Task: estimate the LAK on r2SCAN geometries result for a Ga atom (bonded to 5 O; to 6 O without the defect; 2.17 Å from the defect) at an O vacancy (charge +2; the missing O was bonded to 3 Ga; nearest metals Ga at 1.7 Å, Ga at 2.1 Å, Ga at 2.2 Å, Ga at 2.4 Å and Ga at 3.2 Å) in amorphous In-Ga-O with In:Ga = 1:5 (remark: such values missed their lab check; a learned potential made the glass).
Answer: quadrupole coupling C_Q of ⁷¹Ga 21.9 MHz

Task: estimate the CCSD(T)//ωB97X-D3(BJ) result for gaseous WBr5 (name: tungsten pentabromide) (remark: not checked against measurements).
Answer: vertical ionization energy 8.27 eV, adiabatic ionization energy 8.28 eV, vertical electron affinity 3.26 eV, adiabatic electron affinity 3.56 eV and anion vertical detachment energy 3.59 eV